DFT results

[RPBE ΔSCF on r2SCAN+rVV10 geometries] adsorbate-free Co(0001), surface Co atom (bonded to 9 Co, and to O and C of the adsorbate; 0.1 Å above the adsorbate-free surface's top heavy atom; one of 3 alike) beside intact adsorbed W(CO)6, at a coverage of 1.19/nm² (remark: its lab check passed, but had no case like this; at best metastable, as a reacted form is lower; about the mean of a spin-split line): Co 2p3/2 chemical shift referenced to the substrate's own Co 2p3/2 line = -0.19 eV